First-principles data

We ran HSE06 hybrid DFT on interstitial Ru in ordered ZnSe0.25S0.75 [P-43m, #215] (an ordered alloy) and found that its Ru–S nearest-neighbour bond length for charge +2 is 2.57 Å, its Ru–S nearest-neighbour bond length for charge +1 is 2.57 Å and its Ru–Zn nearest-neighbour bond length for charge 0 is 2.54 Å.
We ran r2SCAN+rVV10 on the band of the O-H stretch of weakly hydrogen-bonded OH bonded to Si (the lower in wavenumber of 2 such; one mode per cell) at the reacting site before the step O-SiMe3* + HfCl4 → O-HfCl3* + SiMe3Cl (earlier: SiMe3(NMe2) binds at O-H and loses NMe2 as HNMe2) on α-cristobalite SiO2(101) with a single-silanol density of 4.9 nm⁻² (1.6 nm² cell) and found that its mean length of the bonds involved in the stretch is 0.968 Å, its Cartesian interatomic force constant along the bond is 47.1 eV/Å² and its H···O H-bond distance is 2.34 Å.
When a free-standing ZrO2 slab (parent phase: polar orthorhombic Pca21, orientation: (010), cation layers: 6) (polar axis c, 2×1 cell, bare, doped with 1 Sr for Zr and 1 O vacancy per 54 Å² cell, dopants in the middle layers) is calculated with PBEsol on r2SCAN+rVV10 geometries (remark: not checked against measurements; includes a rearrangement of a face), the energy to dissolve NaCl-structure SrO in the host and precipitate monoclinic ZrO2 is -0.316 eV per Sr and the magnitude of the change in the vacuum-level step ΔE_vac due to doping is 1.07 eV.
When gaseous LuCl (name: lutetium monochloride) is calculated with binary-encounter-Bethe (BEB) theory on G0W0 levels//ωB97X-D3(BJ) (remark: not checked against measurements), the peak electron-impact TICS is 8.99 Å² and the electron impact energy at maximum σ_ion is 62 eV.
We ran HSE06 on r2SCAN+rVV10 geometries on wurtzite-structure AlN containing 12.5 at.% magnesium and 12.5 at.% germanium relative to total cations (stress-free, one quasi-random Al36Mg6Ge6N48 cell, uniform polarization reversal through the layered hexagonal structure) and found that its calculated electronic band gap (at the transition state) is 3.44 eV.
When NH3* → NH2* + H*, Ru(0001), 1.9 Me-amd nm⁻² precoverage (1.59 nm² cell, Me-amd: N,N'-dimethylacetamidinate) is calculated with rev-vdW-DF2 (remark: this method missed its lab check on clean surfaces' barriers; the clean surface's cell may differ in width), the ΔΔE_TS (covered − clean, each vs. gas phase) is 0.27 eV.
When the recoil ejection of MoF2 from the surface of initially bare Mo(110), then modified (added F: 4.8 per nm²) (kick along the outward normal to the group MoF2 as a whole with ligands that it shared with its neighbours, which has 10 Mo-Mo and 4 F-Mo bonds to the surface and whose Mo lies 1.37 Å below the highest atom, 0.84 nm² cell at 0 K) is calculated with RPBE on r2SCAN geometries (remark: the same calculation in r2SCAN missed its lab check on differences between elements' cohesive energies), the ΔE for removal of neutral MoF2 to infinity (all atoms frozen) is 9.21 eV.
When a defect pair of a Si-on-B substitution and a B vacancy defect in h-boron nitride (at the measured lattice, charge 0, atom: B with 2 N at 1.41 to 1.44 Å and 1 Si at 2.00 Å, 2.0 Å from the defect) is calculated with PBEsol ΔSCF on r2SCAN geometries (remark: such values missed their lab check, which had only other elements), the B 1s binding energy shift with respect to the pristine bulk is -1.24 eV.
We ran r2SCAN meta-GGA on an O atom (bonded to 2 Ga and 1 Zn; 2.77 Å from the defect) at an O vacancy holding two H (charge 0; as two H on metals; the missing O was bonded to 2 Ga and 1 Zn; nearest metals Ga at 1.8 Å, Zn at 2.0 Å, Zn at 3.0 Å, Zn at 3.1 Å and Ga at 3.2 Å) in amorphous Ga-Zn mixed oxide with a molar Ga-to-Zn ratio of 1:1 (remark: not checked against measurements; a learned potential made the glass; includes a lasting rearrangement of the glass; with the core hole its sign may differ) and found that its initial-state ΔBE(O 1s) vs. the O mean in the defect-free film is -0.18 eV and its O 1s BE shift (initial state only, same atom, defective minus pristine) is -0.10 eV.
When C diffusion along the coincidence interface of Cu(111) with Ru(0001) (matched at 13:12 surface cells, rotated by 16.1°, Ru strained by -2.7% and -2.7%) is calculated with r2SCAN meta-GGA (remark: this method missed its lab check; an idealized interface; metastable, as the host can rebuild around the defect), the energy of the segregated solute minus that at its most stable site in bulk Cu is -2.00 eV.
We ran HSE06 ΔSCF on r2SCAN+rVV10 geometries on a Cl atom (bonded to 2 Hf of the surface) of reacted SiCl4 (split into Cl3Si (on O) and Cl (on Hf)) on amorphous HfO2 with 6.7 F atoms/nm² (coverage 0.84 per nm²) (remark: not checked against measurements; one small patch, and a learned potential made the glass; the surface is metastable, as it has a lower form; other products may be lower) and found that its Cl 2p3/2 BE shift (reference: Cl attached to Si in SiCl4 vapor) is -2.80 eV.
We ran ωB97M-V/C-PCM//B3LYP-D4 on the aqueous cleavage of the Si-N bond of SiF2-NH in the ring SiF2NH(SiH2NH) (a cluster model of silicon nitride) by acid hydrolysis with H3O⁺ (3 further explicit waters, etchant at 1 mol/L, direct path with no adduct) (remark: this method missed its lab check; rough, as its top isn't a saddle; ωB97M-V's Si-N barriers are far below those from measured etch rates) and found that its Gibbs free energy barrier at 25 °C (largest rise from the reactants or any preceding minimum) is 39.9 kJ/mol and its base-10 logarithm of the per-bond Eyring rate in s⁻¹ at 25 °C and an etchant concentration of 1 mol L⁻¹ is 5.8.
When Ir(MeCp) adsorbed on Ir(111) precovered with 3.7 N per nm² (1.61 nm² cell) is calculated with rev-vdW-DF2 (remark: this method missed its lab check on clean surfaces; the clean surface's cell may differ in width), the change in adsorption energy relative to the clean surface (positive = weaker binding) is 0.04 eV.
We ran harmonic transition-state theory on rev-vdW-DF2 on the reaction CH3Cl* → CH3* + Cl* on Al-terminated Ni2Al3(10-11) (remark: this method missed its lab check on barriers) and found that its log10 of the forward rate constant in s⁻¹ at 200 °C is 11.0, its log10 of the forward rate constant in s⁻¹ at 300 °C is 11.4, its log10 of the forward rate constant in s⁻¹ at 400 °C is 11.6, its log10 kb (s⁻¹ per site, unit coverages) at 300 °C is -11.7 and its log₁₀ of the surface reaction probability per collision from the gas phase at 300 °C is -0.2.
We ran HSE06 on r2SCAN geometries on an O atom (bonded to 1 In and 3 Zn; 2.22 Å from the defect) at an O vacancy with one H 2.4 Å away (charge -1; as H on metal; the missing O was bonded to 1 In and 3 Zn; the metals nearest to the vacant site are In at 1.7 Å, Zn at 1.8 Å, Zn at 2.0 Å, Zn at 2.3 Å and In at 3.3 Å) in amorphous In-Zn oxide (In:Zn = 1:3) (remark: such values missed their lab check; a learned potential made the glass; it may ionize in a larger cell; metals trap two of the electrons, and in HSE06 such forms are almost never as stable as charge +1) and found that its ¹⁷O C_Q is -1.82 MHz.
When an orthorhombic (Pca2_1) ZrO2(001) ferroelectric capacitor with Ti-terminated TiN(111) electrodes at zero bias (8 cation planes thick, rock-salt TiN strained to fit the film, abrupt single-domain model, polarization counted from cubic fluorite, with 1/2 O added and 1/2 H added for each outermost cation at its top interface, polarized away from the top interface) is calculated with HSE06 band edges on the r2SCAN+rVV10 line-up (remark: this method missed its lab check; a band edge is near the Fermi level in r2SCAN+rVV10, so carriers may spill into the film; electrons in the film probably pin an interface's barrier), the φBn at the interface where P points from the electrode into the film is 1.22 eV, the Φn (P pointing toward the interface) is 0.63 eV, the Φp (P pointing away from the interface) is 4.34 eV and the Schottky barrier for holes ΦBp (P toward the contact) is 4.93 eV.
When a defect pair of an Al-on-Mg substitution and a Mg vacancy defect in magnesium oxide (charge 0, spin 1/2, about Cs symmetry, nucleus: Mg with 6 O at 2.03 to 2.15 Å, 2.15 Å from the atom with the most spin, mean of 2 alike) is calculated with DD-PBE0 on HSE06 geometries (remark: HSE06, which gave the structure, may spread the hole too far; its structure isn't quite that of the measured centre; the isotropic part lacks core polarization), the ²⁵Mg Fermi contact term a_iso is 2.06 MHz and the b(²⁵Mg) = (A∥ − a)/2 is -0.26 MHz.
When antimony substituted on a Si site at the CSL interface between C54-type TiSi2(001) and Ta-terminated WC-type TaN(0001) (substituting for Si 1.0 Å from the interface plane, one solute atom per 1.38 nm², matched at 7:19 surface cells, rotated by 4.2°, TaN strained by -1.2% and -1.8%, with a the shortest axis and c the longest) is calculated with r2SCAN meta-GGA (remark: not checked against measurements; an idealized interface, with no sites tried inside the TaN; the host has moments that may be an artifact), the segregation energy relative to a substitutional site in bulk TiSi2 (negative = favorable segregation) is -0.20 eV.
We ran LAK on r2SCAN geometries on an O atom (bonded to 2 In and 1 Ga; 3.15 Å from the defect) at an O vacancy holding two H (charge +2; as one H on metal and a hydroxyl; the missing O was bonded to 1 In and 2 Ga; nearest metals Ga at 1.8 Å, Ga at 2.0 Å, In at 2.6 Å, In at 3.3 Å and In at 3.3 Å) in amorphous In-Ga mixed oxide with a molar In-to-Ga ratio of 2:1 (remark: such values missed their lab check; a learned potential made the glass; includes a lasting rearrangement of the glass) and found that its ¹⁷O C_Q is 4.70 MHz.
We ran RPBE//rev-vdW-DF2 on the reaction NiCp(NO)* → Ni(Cp)* + NO* on Al/Ni-terminated NiAl(110) precovered with 12.8 Al per nm² (0.94 nm² cell) (remark: the surface itself rearranges) and found that its forward activation barrier from the adsorbed reactant is 0.76 eV and its energy of the activated complex relative to the reactant in the gas phase is -1.01 eV.
When Zr/1H-MoTe2 free-standing monolayer with one Te2 double vacancy, both Te atoms of a column removed (one Zr atom) is calculated with rev-vdW-DF2 on r2SCAN+rVV10 geometries (remark: the same calculation in r2SCAN+rVV10 missed its lab check; at its deepest site the atom has taken the place of one Mo, which it pushed off), the E_sheet + E_free atom − E_sheet+atom at the most stable site is 6.31 eV and the energy of the lowest-energy site referenced to the adatom on the pristine sheet is -3.91 eV.
When interstitial O near the interface of amorphous HfO2 on amorphous InGa3Zn2O8 (4.1 Å into the amorphous HfO2 from interface 2, bonded to 2 Hf + 1 O at charge 0, bonded to 5 Hf at charge -2, Fermi level at the VBM of amorphous InGa3Zn2O8, against O2 molecules) is calculated with HISS (remark: one site in one model; not converged with the cell's size; its depth differs with its charge; not checked against measurements), the formation energy for a defect charge of -2 is 5.97 eV.
When a vanadium-on-Ti substitution in cubic STO [Pm-3m, #221] is calculated with r2SCAN with HSE06 band edges (remark: less sure for a partly filled d or f shell; a charge may not be stable; the host's gap is unsure; this method missed its lab check), the acceptor ionization energy (0/-) is 2.67 eV, the (0/-) level's depth below the conduction band minimum is 0.67 eV, the (-/2-) level relative to the valence band maximum is 2.87 eV and the (-/2-) level's depth below the conduction band minimum is 0.46 eV.
We ran RPBE//r2SCAN+rVV10 on the reaction Cr(NMe2)* + F* + Ga(NMe2)3(g) → Cr(NMe2)2* + GaF(NMe2)2(g) at a top Cr atom (originally bonded to 5 F) on CrF3(01-12), fivefold site (1.27 nm² cell) (remark: not checked against measurements; a ligand is more a radical than an anion; a state may be metastable; another spin state is close in energy; electrons also move or pair; includes a change of distant moments; its electronic state is in doubt) and found that its energy of reaction for ligand uptake is 0.00 eV.